Calculated properties

Crystal & Symmetry & Case & Method & Energy relative to the unstrained structure [meV atom⁻¹] & Half-trace of the in-plane stress tensor (compression negative) [GPa] \\
\hline
AlOsMoLi & #216 & (001) biaxial strain, ε = -2.4% & PET-OMat-S (machine-learned potential) & 12.60 & -5.994 \\